First-principles data

crystal  symmetry  system  functional  remark  result  experiment
Lu2SiI2  R-3m, no. 166  start: HSE06  G₀W₀@HSE06 with spin-orbit coupling  -  calculated bandgap energy 0.66 eV  -
chalcopyrite CuGaTe2  I-42d, no. 122  -  r2SCAN+rVV10  -  modulus of rigidity 28 GPa; elastic modulus (E) 73 GPa  Young's modulus = 60.4 GPa (chalcopyrite, ultrasound)
NiGeO3  R-3  -  r2SCAN+U  without LO-TO splitting  top zone-centre optical mode 707 cm-1  -
Cu5As  Cmmm, no. 65  -  r2SCAN  -  E_form 0.03 eV atom⁻¹  -